Simulation summary

With r2SCAN+rVV10 + harmonic transition-state theory on rescaled rev-vdW-DF2 geometries and vibrations, we obtain for near-surface N out-diffusion in Mo(111) (least strongly bound atom of the N adlayer (9.7 nm⁻², 5 per cell), from its lowest-energy site within 2.15 Å below the surface to its lowest-energy adsorption site, other adatoms remaining on the surface) (remark: not checked against measurements; the layer reconstructs the surface, and other reconstructions may be lower; metastable, as a structure with one of the layer's atoms under the surface lies lower; a whole plane shifted sideways, so it may depend on the slab's size; rough, as the saddle is mainly a motion of other atoms; the saddle leads to a state with another adatom moved) a log10 of the rate constant in s⁻¹ (200 °C) of -0.4, a log10 of the rate constant in s⁻¹ (300 °C) of 1.9 and a log10 of the rate constant in s⁻¹ (400 °C) of 3.6.

With HSE, we obtain for Pb replacing Zr (PbZr) in m-zirconia (N↑ − N↓ equivalent to 0 μB at q = 0 and 1 μB at q = -1) (remark: one charge is never the lowest (negative U); the host also self-traps holes; such barriers missed their lab check, and real ones can be far lower) a classical capture barrier from the configuration-coordinate curves (hole capture at charge -1) of 1.22 eV and a Marcus capture barrier (hole capture at charge -1) of 0.97 eV.

Calculations on Ru replacing Ir (RuIr) in cubic IrAl [Pm3̄m, no. 221] with r²SCAN yield a Bader charge of Ru of -1.92 e, a magnetic moment of Ru of 0 μB, a relaxation volume of -1.2 Å³, a shortest Ru-Al distance of 2.56 Å and a shortest Ru-Ir distance of 3.01 Å.

Calculations on the etch step (*Ge)(*GeH)2GeI + HI(g) → (*GeH)2GeI2 + *GeH (HI breaking the Ge-Ge back bond) on slab of Ge(110) whose top-layer atoms are each capped with one H (1.36 nm² slab model) with r2SCAN+rVV10 (remark: not checked against measurements; other bonds change too) yield a reaction energy (from the separated reactants to the product) of -0.23 eV.

Calculations on a C atom (in a molecule with no bond to the surface; bonded to 2 H and 2 C; one of 2 alike) of intact adsorbed BuNH2 on hydroxylated α-Al2O3(0001), with 15.3 bridging OH per nm² (coverage 0.73 per nm²) with HSE06 ΔSCF on r2SCAN+rVV10 geometries (remark: not checked against measurements) yield a core-level C 1s binding-energy shift (relative to C bonded to 2 H and 2 C in gaseous BuNH2, a mean over 2 such atoms) of -0.93 eV.

Calculations on the NH₂OH + SiH₄ reaction yielding SiH₃(ONH₂) + H₂ in water (undissociated solutes at 1 mol L⁻¹ in pure water, no explicit solvent molecules) with PBE0-D3(BJ)/SMD//B3LYP-D4 (remark: checked against only a few measurements) yield a Gibbs energy of reaction at 25 °C of -37.4 kJ/mol.

With r2SCAN+rVV10 with HSE06 band edges, we obtain for P replacing Al (PAl) in tetragonal GaAlSb₂ [P4̄m2, no. 115] (atomically ordered alloy) (remark: such peaks were too low in GaN) an emission peak if radiative (hole capture at charge 0) of 0.63 eV.

Calculations on an O atom (bonded to 4 Zn; 3.76 Å from the defect) at an O vacancy (charge +2; the missing O was bonded to 4 Zn; nearest metals Zn at 2.1 Å, Zn at 2.4 Å, Zn at 2.5 Å, Zn at 3.1 Å and Zn at 3.2 Å) in amorphous oxide of In and Zn in the atomic ratio 1:5 with r²SCAN (remark: not checked against measurements; a learned potential made the glass; includes a lasting rearrangement of the glass; without the cell's charged background, about 0.2 eV higher per unit of positive charge; with the core hole its sign may differ) yield an initial-state O 1s binding-energy shift (relative to its element's mean in the defect-free film) of 0.11 eV and an initial-state O 1s binding-energy shift (relative to the same atom without the defect) of 0.02 eV.

Calculations on CO on Ru/Si-terminated CsCl-type RuSi(110) precovered with 12.3 O atoms per square nanometre (lateral cell area: 0.97 nm²) with rev-vdW-DF2 (remark: this method missed its lab check on clean surfaces; the surface itself rearranges; the layer rearranges into a lower form than its reference; the search may have missed a lower arrangement of the layer; may include a further rebuilding of the surface) yield an adsorption energy (negative if bound) of -0.91 eV and a change in adsorption energy from the clean surface (positive if weaker) of 0.86 eV.

With r²SCAN, we obtain for a Ga atom (neighbours O at 1.82, 1.85 and 1.91 Å; H at 1.60 Å; nearest metal In at 2.94 Å; 1.6 Å from the defect) at an O vacancy holding one H (charge 0; as H on metal; the missing O was bonded to 1 In and 2 Ga; nearest metals Ga at 2.0 Å, Ga at 2.3 Å, In at 2.4 Å, In at 2.7 Å and In at 3.5 Å) in amorphous oxide of In and Ga in the atomic ratio 1:1 (remark: a learned potential made the glass; this form is never the stable one in HSE06) a net s spin on the atom (in its PAW sphere) of 0.007 electrons, a net p spin on the atom (in its PAW sphere) of 0.010 electrons and a net d spin on the atom (in its PAW sphere) of 0.003 electrons.

Calculations on interstitial O near the interface of SiO2 on 4H-SiC(11-20) (0.8 Å into the amorphous SiO2 from interface 1, bonded to 2 Si at charge +1, bonded to 2 Si at charge -2) with HISS (remark: one site in one model; shallow levels aren't counted; its rebonding leaves an atom further out short of a bond; the defect moves or rebonds away from this site; a charge may be bound only by the small cell; its depth differs with its charge) yield a stable charge with the Fermi level at the VBM of 4H-SiC of 1 e and a stable charge with the Fermi level at the CBM of 4H-SiC of -2 e.

Calculations on Li on Zn's site in Zn4SeS3 [P-43m] (an ordered alloy) with DD-RSH-CAM (remark: a lower state may be missing; this method missed its lab check) yield a transition level above valence band (+1/-1) of 0.52 eV and a transition level below conduction band (+1/-1) of 3.19 eV.

Calculations on Mg on Ru's site in Ru2Al3 [I4/mmm] with r²SCAN (remark: not checked against measurements) yield a solution energy (against bulk Mg and bulk Ru) of 2.06 eV.

Calculations on the reaction Hf(MeCp)2(NH3)* → Hf(MeCp)(NH3)* + (MeCp)* on Hf/N-terminated HfN(100) with RPBE//rev-vdW-DF2 (remark: the top lies below the separated reactants or products) yield an activation barrier from the adsorbed reactant of -0.12 eV.

With r2SCAN-D4//ωB97X-D3(BJ), we obtain for the gas-phase oxygen atom transfer reaction Pt(CH₃)₂(CO) + N₂O → PtO(CH₃)₂(CO) + N₂ (remark: the same calculation in ωB97M-V missed its lab check on activation energies; a lower saddle may exist; a far lower saddle may exist) an activation enthalpy at 298 K (from separated reactants, singlet path) of 121.0 kJ/mol.

With rev-vdW-DF2//r2SCAN+rVV10, we obtain for the reaction Al* + 3 F* + 2 CH4(g) → Al vacancy + AlF(CH3)2(g) + 2 HF(g) at a top Al atom (originally bonded to 6 F) on alpha-AlF₃ (011̄2), 6-fold coordinated site (A = 1.92 nm² per surface cell) (remark: r2SCAN+rVV10 missed its lab check on which materials etch) an overall reaction energy per atom removed of 8.44 eV.

With PBEsol on r2SCAN geometries, we obtain for Pt diffusion by exchange with a vacancy in hexagonal titanium silicon carbide [P6₃/mmc, no. 194] (on the Si sublattice, in a pair with one Si vacancy) (remark: not checked against measurements; activation energies built on it missed their lab check) a migration barrier (within the (001) plane) of 0.71 eV and a top of the highest hop in which the guest moves (above the lowest guest-vacancy pair) of 0.12 eV.

Calculations on an O atom (in C4H10O3P; bonded to P; accepting 2 H bonds from O) of reacted BuPO3H2 (split into C4H10O3P (on Hf) and H (on O)) on amorphous HfO2 with 6.7 OH per nm² (coverage 0.42 per nm²) with PBEsol ΔSCF on r2SCAN+rVV10 geometries (remark: not checked against measurements; one small patch, and a learned potential made the glass; other products may be lower) yield a core-level O 1s binding-energy shift (relative to O bonded to P in gaseous BuPO3H2) of -1.28 eV.

With harmonic transition-state theory on r2SCAN+rVV10//rev-vdW-DF2, we obtain for NH₃* → NH₂* + H* on Rh(111) at a MeCp precoverage of 1.9 nm⁻² (lateral cell area: 1.57 nm²) (remark: the same calculation in rev-vdW-DF2 missed its lab check on clean surfaces' barriers; the slab's lower magnetic state isn't used) a log10 of the forward rate constant in s⁻¹ (200 °C) of 1.1, a log10 of the forward rate constant in s⁻¹ (300 °C) of 3.2, a log10 of the forward rate constant in s⁻¹ (400 °C) of 4.7, a log10 of the backward rate constant in s⁻¹ (300 °C, per site at unit coverages) of 2.9 and a log10 of the reaction probability per collision from the gas (300 °C, if the layer doesn't block it) of -4.4.

With r²SCAN, we obtain for Pd diffusing interstitially in cubic tantalum [Im3̄m, no. 229] (remark: not checked against measurements; activation energies built on it missed their lab check) a migration barrier (in all three dimensions) of 0.14 eV.

With HSE, we obtain for S on N's site next to a vacancy of Ga in wurtzite GaN [P63mc] (in its lowest form at each charge) (remark: not checked against measurements) a transition level above valence band (0/-1) of 1.52 eV, a pressure coefficient of the transition level's height above the valence band (0/-1) of -1 meV/GPa and a pressure coefficient of the transition level's depth below the conduction band (0/-1) of 39 meV/GPa.

Calculations on interstitial O near the interface of amorphous HfO2 on amorphous In2O3 (2.9 Å into the amorphous In2O3 from interface 2, bonded to 1 Hf + 2 In at charge +1, bonded to 4 In at charge -2) with TASK (remark: one site in one model; the glass itself may hold the carrier; the defect moves or rebonds away from this site; not converged with the cell's size; the same calculation in HSE06 missed its lab check) yield a transition level above valence band of amorphous In2O3 (0/-2) of 1.39 eV.

With ωB97M-V/SMD//B3LYP-D4 with no outer waters, we obtain for the aqueous species Ga(C₇H₆N₂)(OH)(H₂O)₄²⁺ (octahedral, singlet, ligand bound by 1 ring N, protonated at ring N; ligand, in any protonation state: benzimidazole) a Wiberg bond order from Ga to the ligand's ring N of 0.48, a Wiberg bond order from Ga to hydroxide of 0.68, a lowest Wiberg bond order from Ga to water of 0.33 and a highest Wiberg bond order from Ga to water of 0.35.

Calculations on the reaction Nb-O + H2 → Nb-H + H-O of one molecule with one Nb-O bond in a-Nb₂O₅ (breaking one 1.88 Å bond picked so that both TS and product lie low in energy, where the target Nb has 5 bonds to O and the outgoing O has 2 to Nb meeting at 99°) with PBE0-D3(BJ) on r2SCAN+rVV10 geometries (remark: not checked against measurements; a learned potential made the glass; the search is unsure in glasses with a metal) yield an energy of the molecule beside the bond before it reacts (relative to the free gas and the empty glass) of 0.38 eV.

With HISS, we obtain for Mg replacing Ti (MgTi) in anatase titanium dioxide (N↑ − N↓ equivalent to 1 μB at q = -1 and 0 μB at q = -2) (remark: one charge is never the lowest (negative U); the carrier changes its orbital on the way; such barriers missed their lab check, and real ones can be far lower) a classical capture barrier from the configuration-coordinate curves (electron capture at charge -1) of 0.21 eV and a Marcus capture barrier (electron capture at charge -1) of 0.21 eV.

Calculations on the F-43m phase of GaAs with Hf-for-Ga substitution at 6.25% of the Ga positions (doping level 1.4×10²¹ cm⁻³) (neutral dopants in a periodic supercell, undoped r2SCAN lattice parameters, without SOC) with TASK on r2SCAN geometries (remark: not checked against measurements) yield a mean energy of the second-lowest minority-spin Hf d level in the conduction band (above the valence band edge) of 4.90 eV, a bottom of the second-lowest minority-spin Hf d level in the conduction band (above the valence band edge) of 4.18 eV, a top of the second-lowest minority-spin Hf d level in the conduction band (above the valence band edge) of 5.29 eV, a filling of the second-lowest minority-spin Hf d level in the conduction band of 0.0 % and a share on Hf of the second-lowest minority-spin Hf d level in the conduction band of 34 %.

With HSE, we obtain for S on O's site in HfZrO4 [Pc] (on the O site with 2 Hf + 1 Zr neighbours at a mean 2.11 Å, net spin 1 μB at charge +3 and 0 μB at charge +2, in a metastable form at charge +2) (remark: one charge is never the lowest (negative U); the carrier changes its orbital on the way; the host also self-traps holes; such barriers missed their lab check, and real ones can be far lower) a Marcus capture barrier (hole capture at charge +2) of 0.05 eV.

With r2SCAN+rVV10, we obtain for tetragonal (P42/nmc) ZrO2 with Gd on 12.5% of the cation sites and compensating vacancies on 3.12% of the O sites (clamped to the polar phase's (001) plane at 0% biaxial strain, in its own lowest orientation, one quasi-random Zr28Gd4O62 cell) (remark: this method missed its lab check; a more distorted form of the stress-free polar phase is lower; the tetragonal cell is distorted, and is tetragonal only on average) an energy relative to the polar Pca21 film of -28.6 meV per formula unit.

Calculations on I-doped 2H-WS₂ (P63/mmc, 6.25% of S sites substituted, 2.3×10²¹ cm⁻³) (layered bulk, neutral dopants in a periodic supercell, undoped r2SCAN+rVV10 lattice parameters, without SOC) with HSE06 on r2SCAN+rVV10 geometries (remark: not checked against measurements; its carriers are neither clearly free nor bound) yield a band velocity relative to the undoped band's (corrected for the array's band folding, conduction band, at the level that one electron per dopant would reach) of 1.09, a spectral weight kept by the unfolded band (conduction band, at the level that one electron per dopant would reach) of 75 %, a share of the band on I (conduction band, at the level that one electron per dopant would reach) of 7.2 % and a share of the band on the replaced atom before doping (conduction band, at the level that one electron per dopant would reach) of 2.6 %.

With r2SCAN+rVV10, we obtain for Si₀.₅Ge₀.₅(100) p(2×2) buckled-dimer surface with 9.8 O atoms nm⁻² adsorbed on the initially clean surface (A = 1.23 nm² per surface cell) (remark: a rebuilt layer, which a real surface needn't reach; one random arrangement of the alloy) a mean Bader charge (added O bonded to 2 Si) of -1.69 e and a mean O-Si bond length (added O bonded to 2 Si) of 1.635 Å.

With HSE06 on r2SCAN+rVV10 geometries, we obtain for sphalerite-type GaN with Dy occupying 4.17% of the cation sublattice (fully relaxed, single Ga₄₆Dy₂N₄₈ SQS) (remark: not checked against measurements) an energy relative to the wurtzite phase of 25.0 meV per formula unit.

With r2SCAN molecular dynamics, we obtain for one impact of a neutral 25 eV Ar atom on (0001) surface of α-quartz SiO₂ with 9.7 geminal silanols per nm², after 6.3 OH/nm² have been substituted by F (incidence angle 0°, b = 0.42 Å from the topmost F and b = 1.70 Å from H 0.1 Å below the top, T_slab = 0 K, depth below the uppermost host atom, negative above) (remark: the total energy wasn't well conserved; one trajectory, not a mean) a kinetic energy of the projectile (at 1.2 fs) of 25.01 eV, a kinetic energy of the projectile (at 7.1 fs) of 24.85 eV, a kinetic energy of the projectile (at 13 fs) of 23.06 eV, a kinetic energy of the projectile (at 20.4 fs) of 11.17 eV, a kinetic energy of the projectile (at 34 fs) of 3.17 eV and a kinetic energy of the projectile (at 50.2 fs) of 2.68 eV.